Computed values

Formula & Symmetry & System & Functional & Remark & Result \\
\hline
HCl-mediated Y–O bond scission in the Y₂O₃ model cluster Y(OH)F(H₂O)-OY(OH)₂(H₂O) in water & - & 3 further explicit waters, etchant at 1 mol/L, its parts already together, a path on which the metal first binds the new group & ωB97M-V/C-PCM//B3LYP-D4 & this method missed its lab check; the metal has fewer neighbors than in many solids, so may react far more easily than its film; the metal may hold too few waters; ωB97M-V's barriers on metals are below measured ones; forms with a further bridge, which can be much lower, were left out & Gibbs free energy barrier at 25 °C (largest rise from the reactants or any preceding minimum) 73.4 kJ/mol; log10 of the Eyring rate constant per bond (s⁻¹) at 25 °C and 1 M preassociated etchant -0.1 \\
vacuum-separated ZrO₂ (1̄11) slab containing 5 cation layers and constructed from the monoclinic structure (space group P21/c) & - & with 1 H2O taken up on each face per 44 Å² cell & r2SCAN+rVV10 & not checked against measurements & ECN of cation layer 1 from each surface, averaged over the two sides 6.5; ECN of cation layer 2 from each surface, averaged over the two sides 6.8; ECN of cation layer 3 from each surface, averaged over the two sides 6.7 \\
wurtzite aluminum nitride & - & Br_N, charge +2, no free-carrier scattering, averaged over directions & PBEsol (partly with r2SCAN force constants) + T-matrix and Boltzmann transport & the same calculation in r2SCAN missed its lab check on dopants that give free carriers; the defect's scattering is probably a little low & n_defect for a 10% reduction in κL at 300 K 2.7e+18 cm⁻³; n_defect for a 50% reduction in κL at 300 K 4.4e+19 cm⁻³ \\
Σ9 (552)/(1̄1̄2) asymmetrical [11̄0] tilt grain boundary in fcc iridium & - & - & PBEsol + Landauer transport & the same calculation in r2SCAN missed its lab check & specific resistance (resistance × area) 0.588 fΩ m²; 1 − T̄ for electrons incident from the (552) grain (T̄ = mean transmission probability) 53.9 %; 1 − T̄ for electrons incident from the (1̄1̄2) grain (T̄ = mean transmission probability) 54.3 %; G/A (Landauer) 0.9199 ×10¹⁵ S/m² \\
otherwise H-terminated Si(110) & - & band of the antisymmetric Si-Cl stretch of Cl bonded to Si (one mode per cell) at the reacting site after the step SiH2Cl2(g) → SiHCl2* + H* (at two bonded surface atoms (bare Si and bare Si)), 1.3 nm² cell & rev-vdW-DF2 & not checked against measurements; the product may have lower forms & IR intensity per cell with the field normal to the surface 0.0 km/mol \\
the gas-phase dissociative electron attachment e⁻ + RuF2(NH2) → RuF(NH2) + F⁻ & - & - & B2GP-PLYP-D3(BJ)//ωB97X-D3(BJ) & not checked against measurements; a ground state's spin is unsure & 0 K thermochemical limit for the reaction 0.57 eV \\
OH overlayer on the Si-terminated (011) face of IrSi (b < a < c axis setting) & - & 1.57 nm² cell & rev-vdW-DF2 & not checked against measurements; the surface itself rearranges; at best metastable in rev-vdW-DF2 & E_f per adsorbate at 12.7 nm⁻² (average, referenced to H₂O(g) and H₂(g)) -0.59 eV \\
SiBrCl3 adsorbed on Si-terminated TaSi2(10-12) & - & - & detailed balance with unit sticking on optB88-vdW//rev-vdW-DF2 & the same calculation in rev-vdW-DF2 missed its lab check on binding energies & log10 k_des(200 °C) in s⁻¹ 11.2; log10 k_des(300 °C) in s⁻¹ 12.1; log10 k_des(400 °C) in s⁻¹ 12.6 \\
C1 Pb1 Sc3 & Pm3̄m & r2SCAN structure & r2SCAN + spin-orbit coupling + Boltzmann transport with a constant mean free path & the same calculation in r2SCAN missed its lab check & nH(295 K) from the magnitude of the mean Hall coefficient 1.45 ×10²² cm⁻³; Hall mobility μH at 295 K per nanometer of mean free path 2.12 cm2/V·s \\
4-layer stack of InSe in AbbA BccB CaaC AbbA stacking & - & sites lettered from the bottom, anions in capitals & DFT (LDA) & not checked against measurements & separation of the closest atomic planes of layers 1 and 2 (numbered bottom to top) 2.866 Å; separation of the closest atomic planes of layers 2 and 3 (numbered bottom to top) 2.867 Å; separation of the closest atomic planes of layers 3 and 4 (numbered bottom to top) 2.867 Å \\
one boron atom incorporated on the cobalt sublattice of CoSi₂ at 3.8 Å below the Co/Si-terminated (110) face & - & - & rev-vdW-DF2 & - & height h of B above the top atoms of the bare surface -3.83 Å; shift of B from its lattice site 0.03 Å; shortest d(B–Si) 2.27 Å; AIM atomic charge q_B -1.41 e; maximum host-atom displacement 0.11 Å \\
gaseous HfS2 & - & name: hafnium disulfide & ωB97M-V//ωB97X-D3(BJ) & - & E(cation, optimized) − E(cation, neutral geometry) -0.33 eV; energy change of the anion on relaxation from the neutral geometry -0.11 eV \\
polar orthorhombic (Pca21) ZrO2 with Mo on 12.5% of the cation sites and compensating vacancies on 6.25% of the cation sites & - & stress-free, one quasi-random Zr26Mo4O64 cell & r2SCAN+rVV10 & - & density (ρ) 5.766 g/cm3; effective polar phonon frequency 275 cm⁻¹ \\
(Al, Nb) co-doped monoclinic Hf₀.₅Zr₀.₅O₂ (P21/c) with 12.5% Al and 12.5% Nb on the cation sites & - & stress-free, one quasi-random Hf12Zr12Al4Nb4O64 cell & DFT-PBEsol & not checked against measurements & E − E_Pca2_1 -60.3 meV per formula unit \\
Cu & Fm-3m & under a constant hydrostatic tension of 2 GPa, in tension along [100], other stresses relaxed, stress and strain counted from the hydrostatic state & DFT (r2SCAN) & past the first instability in r2SCAN & σ_true at 37.5% tensile strain 25.8 GPa; σ_true at 40% tensile strain 25.6 GPa; σ_true at 42.5% tensile strain 25.1 GPa \\
Pt(111) with 3.7 Cl/nm² on the terrace & - & etch step *PtCl + *Cl → PtCl2(g) (the Pt is an adatom, and takes Cl from the terrace), 1.07 nm² cell & r2SCAN+rVV10 & its electronic state is in doubt; the open-shell product is less sure & ZPVE correction to the reaction energy to the isolated products -0.02 eV \\